With r²SCAN, we obtain for CaGeO3 wollastonite (P-1) a mass density of 3.69 g/cc, a formation energy with respect to competing phases of 12 meV per atom and a cohesive energy of 5.42 eV/atom. Measurements on it find a density of 3.75 g/cm³ (wollastonite type).

With GGA-PBEsol, we obtain for Sc$_{5}$In (No. 63) (remark: the magnetic order is undecided) a net spin moment of 0.1 Bohr magnetons per atom.

With r²SCAN, we obtain for NiFeS$_{4}$ (No. 14) a computed bandgap energy of 0.7 eV.

With r²SCAN, we obtain for Ti$_{3}$PtN (No. 63) a volume of 14 Å³/atom.

With Boltzmann equation in r2SCAN, we obtain for Ga$_{7}$AlAs$_{8}$ (No. 216) a ratio of κ$_{L}$ in the most conductive direction to that in the least conductive at room temperature (Boltzmann transport, r²SCAN) of 1.00, a 300 K lattice thermal conductivity (LTC) in the lowest-κ direction from r2SCAN Boltzmann transport calculations of 33.46 W/(m·K), a mean relative spectral width of the phonon modes at room temperature from Boltzmann transport theory at the r²SCAN level of 0.40 % and an isotropic average of the lattice thermal conductivity at room temperature at the r2SCAN level of 33.5 W/(m·K).

With Boltzmann equation in r2SCAN, we obtain for CaZn7O8 (P3m1) a ratio of κ$_{L}$ in the most conductive direction to that in the least conductive at room temperature (Boltzmann transport, r²SCAN) of 1.12, a 300 K lattice thermal conductivity (LTC) in the lowest-κ direction from r2SCAN Boltzmann transport calculations of 12.16 W/(m·K), a mean relative spectral width of the phonon modes at room temperature from Boltzmann transport theory at the r²SCAN level of 1.46 %, a directionally averaged lattice thermal conductivity κ$_{L}$ at room temperature from the r2SCAN phonon BTE of 12.65 W/(m·K) and a r2SCAN orientationally averaged lattice thermal conductivity κ$_{lat}$ for 20 nm grains at room temperature of 4.88 W/(m·K).

Calculations on spinel ZnIn2O4 (Fd-3m) with r2SCAN, harmonic yield an upper limit of the r2SCAN phonon spectrum of 596 cm^-1, an ω$_{min}$ at cell-doubling q-points (r2SCAN, negative if imaginary) of 72 cm^-1, an upper edge divided by lower edge of the lowest-frequency gap in the r2SCAN phonon spectrum (set to 1 without a gap) of 1.1, a square root of the one-axis MSD of indium atoms at 0 K calculated with the r²SCAN functional of 0.0329 Å, a r2SCAN In-projected mean phonon frequency ⟨ω⟩ of 180 cm^-1 and an average force constant of the In atoms from the r2SCAN meta-GGA of 288 N/m.

With HSE06, of the electrons alone, at long wavelengths, we obtain for indium thioiodide (No. 88) a refractive index of 1.895 and a birefringence magnitude of 0.073.

With r²SCAN, we obtain for wurtzite-derived zinc antimony nitride an E$_{form}$ of 0.0 eV/atom.

With strained cells' stresses (r2SCAN), we obtain for Mg$_{2}$ZnO$_{3}$ (No. 71) (temperature: 300, bands: hse06, carriers: electrons, doping: 19) a longitudinal elastic constant c$_{l}$ (input to AMSET) of 328 GPa.

With r²SCAN, we obtain for TiRuO$_{4}$ (No. 65) a bulk modulus B$_{0}$ of 252 GPa.

Calculations on MgIrO$_{4}$ (No. 14) with r²SCAN yield a rigidity modulus of 78 GPa and a Young's modulus (Y) of 204 GPa.